{"formula": "AlY2InN4", "sg": "I-4, #82", "xc": "MACE-MPA-0+D3(BJ) (machine-learned potential)", "remark": "without LO-TO splitting", "maximum zone-center phonon frequency (no LO-TO splitting) [cm^-1]": 611}
{"formula": "ordered Mg0.5Hg0.5S", "sg": "C2/m, #12", "xc": "r2SCAN meta-GGA", "remark": "without LO-TO splitting", "maximum zone-center phonon frequency (no LO-TO splitting) [cm^-1]": 359}
{"formula": "AgTi6Te2", "sg": "P-62m, #189", "xc": "DFT (PBEsol)", "remark": "without LO-TO splitting", "maximum zone-center phonon frequency (no LO-TO splitting) [cm^-1]": 290}
{"formula": "SnRb2Cl2I4", "sg": "C2/m, #12", "xc": "HSE06 hybrid DFT", "remark": "without LO-TO splitting", "maximum zone-center phonon frequency (no LO-TO splitting) [cm^-1]": 276}
{"formula": "Ga5N2As2Sb", "sg": "R3m, #160", "case": "biaxially strained by +1% in the (0001) plane", "xc": "r2SCAN meta-GGA", "remark": "without LO-TO splitting", "maximum zone-center phonon frequency (no LO-TO splitting) [cm^-1]": 631}
{"formula": "ZnHf2N", "sg": "P63/mmc, #194", "case": "at a pressure of 4.5 GPa", "xc": "PET-OMat-S (machine-learned potential)", "remark": "without LO-TO splitting", "maximum zone-center phonon frequency (no LO-TO splitting) [cm^-1]": 551}
{"formula": "PtRuO4", "sg": "Cmmm, #65", "case": "at a pressure of 2 GPa", "xc": "SevenNet-0 (machine-learned potential)", "remark": "without LO-TO splitting", "maximum zone-center phonon frequency (no LO-TO splitting) [cm^-1]": 660}
{"formula": "Sc3Cu3SiSe8", "sg": "P-4, #81", "xc": "PET-OMAD-S (machine-learned potential)", "remark": "without LO-TO splitting", "maximum zone-center phonon frequency (no LO-TO splitting) [cm^-1]": 404}
{"formula": "Ge4F4I3Br", "sg": "Cm", "xc": "rVV10", "remark": "without LO-TO splitting", "maximum zone-center phonon frequency (no LO-TO splitting) [cm^-1]": 425}
{"formula": "CdNbI4", "sg": "C2/m, #12", "xc": "rVV10", "remark": "without LO-TO splitting", "maximum zone-center phonon frequency (no LO-TO splitting) [cm^-1]": 197}
{"formula": "Zn2BeCaO4", "sg": "I-42m, #121", "xc": "PBE0", "remark": "without LO-TO splitting", "maximum zone-center phonon frequency (no LO-TO splitting) [cm^-1]": 685}
{"formula": "MnCaF6", "sg": "R-3, #148", "case": "biaxially strained by +0.5% in the (0001) plane", "xc": "r2SCAN meta-GGA", "remark": "doubtful: it relaxed to a cell whose proportions differ from the given one's by over 8%; without LO-TO splitting", "maximum zone-center phonon frequency (no LO-TO splitting) [cm^-1]": 632}
{"formula": "α-VBiPbO5", "xc": "DFT (PBEsol)", "remark": "without LO-TO splitting", "maximum zone-center phonon frequency (no LO-TO splitting) [cm^-1]": 855}
{"formula": "GdGaAl3", "sg": "I4mm", "xc": "r2SCAN meta-GGA", "remark": "without LO-TO splitting", "maximum zone-center phonon frequency (no LO-TO splitting) [cm^-1]": 374}
{"formula": "YHfPt4Si2", "sg": "P-6m2", "xc": "PET-OMat-S (machine-learned potential)", "remark": "without LO-TO splitting", "maximum zone-center phonon frequency (no LO-TO splitting) [cm^-1]": 288}
{"formula": "NiCo3", "sg": "Pm-3m, #221", "case": "at a pressure of 6 GPa", "xc": "HSE06 hybrid DFT", "remark": "without LO-TO splitting", "maximum zone-center phonon frequency (no LO-TO splitting) [cm^-1]": 308}
{"formula": "H3S2", "sg": "P1, #1", "xc": "HSE06+D3", "remark": "without LO-TO splitting", "maximum zone-center phonon frequency (no LO-TO splitting) [cm^-1]": 2724}
{"formula": "V2AlC", "sg": "R-3m", "xc": "HSE06 hybrid DFT", "remark": "without LO-TO splitting", "maximum zone-center phonon frequency (no LO-TO splitting) [cm^-1]": 732}
{"formula": "CdCu2GeSeSTe2", "sg": "Cm, #8", "xc": "MACE-MPA-0 (machine-learned potential)", "remark": "without LO-TO splitting", "maximum zone-center phonon frequency (no LO-TO splitting) [cm^-1]": 273}
{"formula": "Ti2N2O", "sg": "I4/mmm, #139", "xc": "PET-MAD-S 1.6 (machine-learned potential)", "remark": "without LO-TO splitting", "maximum zone-center phonon frequency (no LO-TO splitting) [cm^-1]": 712}
{"formula": "Ge2Sn2S3Se", "sg": "R3m, #160", "case": "shear strain of +2.25% between the [1-100] and [0001] directions", "xc": "r2SCAN meta-GGA", "remark": "doubtful: it relaxed to a cell whose proportions differ from the given one's by over 8%; without LO-TO splitting", "maximum zone-center phonon frequency (no LO-TO splitting) [cm^-1]": 266}
{"formula": "Y3AlN4", "sg": "R3m", "xc": "DFT (PBEsol)", "remark": "without LO-TO splitting", "maximum zone-center phonon frequency (no LO-TO splitting) [cm^-1]": 732}
{"formula": "Mg2PtO4", "sg": "Cmmm", "xc": "SG4", "remark": "without LO-TO splitting", "maximum zone-center phonon frequency (no LO-TO splitting) [cm^-1]": 589}
{"formula": "fluorite-type In2Au", "case": "-1.6% [111] uniaxial strain", "xc": "PET-OMAD-S (machine-learned potential)", "remark": "without LO-TO splitting", "maximum zone-center phonon frequency (no LO-TO splitting) [cm^-1]": 122}
{"formula": "InNiCu2Sn8", "sg": "I4/mmm", "xc": "MACE-MPA-0 (machine-learned potential)", "remark": "without LO-TO splitting", "maximum zone-center phonon frequency (no LO-TO splitting) [cm^-1]": 138}
{"formula": "rocksalt indium(II) selenide", "case": "biaxially strained by +2.25% in the (001) plane", "xc": "PET-OMAD-S (machine-learned potential)", "remark": "without LO-TO splitting", "maximum zone-center phonon frequency (no LO-TO splitting) [cm^-1]": 125, "experiment": "unstrained InSe (γ (3R), R3m): highest zone-centre phonon = 225 cm⁻¹ (single crystal, A1 nonpolar mode, Raman scattering)"}
{"formula": "AgNb8", "sg": "I4/mmm, #139", "xc": "GFN1-xTB (tight binding)", "remark": "without LO-TO splitting", "maximum zone-center phonon frequency (no LO-TO splitting) [cm^-1]": 204}
{"formula": "Ga3InPSb3", "sg": "P3m1, #156", "case": "-2% [1-100] uniaxial strain", "xc": "PET-OMAD-S (machine-learned potential)", "remark": "without LO-TO splitting", "maximum zone-center phonon frequency (no LO-TO splitting) [cm^-1]": 305}
{"formula": "Pb2S3", "sg": "C2/m, #12", "xc": "rVV10", "remark": "without LO-TO splitting", "maximum zone-center phonon frequency (no LO-TO splitting) [cm^-1]": 455}
{"formula": "Cd3Se2Te", "sg": "P3m1, #156", "case": "+3% (0001) biaxial strain, out-of-plane dimension fixed", "xc": "HSE06 hybrid DFT", "remark": "without LO-TO splitting", "maximum zone-center phonon frequency (no LO-TO splitting) [cm^-1]": 184}
{"formula": "Fe3Si4", "sg": "I4/mmm, #139", "xc": "r2SCAN meta-GGA", "remark": "without LO-TO splitting", "maximum zone-center phonon frequency (no LO-TO splitting) [cm^-1]": 500}
{"formula": "Na2LiGaI4", "sg": "I4/mmm", "xc": "WC", "remark": "without LO-TO splitting", "maximum zone-center phonon frequency (no LO-TO splitting) [cm^-1]": 208}